periclase (MgO), Ga replacing Mg complexed with a vacant Mg site, ground-state configuration in each charge state; HSE (remark: the supercell may bias an open shell's anisotropy; not checked against measurements); ε(0/-1) − E_VBM at ΔV/V = -1.5% (hydrostatic) 0.742 eV; ε(0/-1) − E_VBM at ΔV/V = +1.5% (hydrostatic) 0.723 eV; thermodynamic transition level 0/-1 above the valence band edge for -2% biaxial strain on (001), in the most stable defect orientation 0.713 eV; thermodynamic transition level 0/-1 above the valence band edge for +2% biaxial strain on (001), in the most stable defect orientation 0.711 eV; (0/-1) charge transition level above the VBM at -1% strain under uniaxial stress along [110], most favorable defect orientation 0.716 eV; (0/-1) charge transition level above the VBM at +1% strain under uniaxial stress along [110], most favorable defect orientation 0.690 eV